formula, symmetry, system, method, remark, result
HfN, Fm3̄m, "randomly distributed Cl_N substitutional defects, concentration 24% on the nitrogen sublattice, 12.0 per 100 sites overall", DFT-PBEsol, "the lattice partly rebuilt itself on relaxing; a cell changed shape, which a film might not allow; not fully relaxed", typical d_NN(Cl–Cl) 2.95 angstrom; typical shortest Cl–N distance for each Cl atom 3.09 angstrom; typical shortest Cl–Hf distance for each Cl atom 2.47 angstrom; typical d_NN(N–N) 3.15 angstrom; typical shortest N–Hf distance for each N atom 2.16 angstrom; typical d_NN(Hf–Hf) 2.96 angstrom
N dangling bond (backed by two Si and one Al) near the interface of Si₃N₄ on the polar faces of Al₀.₂₅Ga₀.₇₅N, -, "1.2 Å into the amorphous Si3N4 from interface 1, the metal face, (0001), of Al0.25Ga0.75N against Si3N4, total charge +1, reaction: N-H + H on an anion → bare N + H2", HISS + transition-state theory with a kT/h prefactor, "one path at one site in one model; an end point may not be fully relaxed; more than one step, with one saddle converged; a lower spin state wasn't relaxed; not checked against measurements", "order of magnitude, log10(k/s⁻¹), of the forward rate with zero-point vibrational energy correction at 125 °C -54.5; order of magnitude, log10(k/s⁻¹), of the forward rate with zero-point vibrational energy correction at 400 °C -26.7"
wurtzite ZnO, P63mc, "In on Zn's site next to a vacancy of O, charge +1, atom: O with 3 Zn at 1.99 to 2.00 Å and 1 In at 2.13 Å, 2.1 Å from the defect", DFT-r2SCAN, the vacancy's electrons may be shared out unevenly, ground-state Bader charge of O -1.27 e; shift in the QTAIM atomic charge of O from its value in the defect-free crystal 0.00 e
bare molybdenum(110), -, "reaction SiH3(NiPr2) → C6H16NSi* + H* (by C-H scission; SiH3(NiPr2) = (diisopropylamino)silane), in-plane cell area 1.12 nm², pressure of the gas 10 Pa", transition-state theory on optB88-vdW//r²SCAN+rVV10, r2SCAN+rVV10 missed its lab check on sticking probabilities; assumes that the H is carried off; with estimated vibrations, "log10(r_net / s⁻¹) per site at 150 °C, competing reactions neglected 3.8; log10(r_net / s⁻¹) per site at 250 °C, competing reactions neglected 4.3; log10(r_net / s⁻¹) per site at 350 °C, competing reactions neglected 4.3; log10(r_net / s⁻¹) per site at 450 °C, competing reactions neglected 4.2"
bare copper(111), -, "reaction Ru(tmm)(CO)3 → Ru(tmm)(CO)2* + CO* (Ru(tmm)(CO)3 = tricarbonyl(trimethylenemethane)ruthenium) at a full inhibitor layer of ethanol (bound by EtOH → C2H5O* + ½ H2; 4.7 per nm²), slab cell with a surface area of 1.48 nm²", rev-vdW-DF2//r²SCAN+rVV10, "not checked against measurements; the inhibitors move aside, over an unknown barrier", energy change of reaction from isolated reactants to adsorbed products 0.76 eV
SiMe3Cl adsorbed on α-cristobalite SiO2(101) with 2.4 OSiMe3 and 2.4 OH per nm², -, "intact molecule, surface coverage 0.61 nm^-2", rev-vdW-DF2//r²SCAN+rVV10, not checked against measurements; one of several forms of this termination, adsorption energy (negative if bound) -0.36 eV
gaseous Y(iPr-fmd)2, -, "name: bis(N,N'-diisopropylformamidinato)yttrium", binary-encounter-Bethe (BEB) theory on Hartree-Fock orbitals with an ωB97M-V threshold, not checked against measurements; Hartree-Fock's electronic state may differ from DFT's, total electron impact ionisation cross-section at 8 eV 2.94 Å²; total electron impact ionisation cross-section at 10 eV 4.19 Å²; total electron impact ionisation cross-section at 12 eV 5.45 Å²; total electron impact ionisation cross-section at 15 eV 9.00 Å²; total electron impact ionisation cross-section at 20 eV 18.4 Å²; total electron impact ionisation cross-section at 30 eV 32.7 Å²
"Pca2₁ Hf₀.₅Zr₀.₅O₂ with 6.25% Gd on cation sites, compensated by vacancies on 1.56% of O sites", -, "epitaxially strained to the (001) plane of the polar phase at 0% biaxial strain, in its own lowest-energy orientation, single Hf₁₅Zr₁₅Gd₂O₆₃ SQS", r²SCAN+rVV10, not checked against measurements, ΔE vs. polar Pca21 film 0.0 meV per formula unit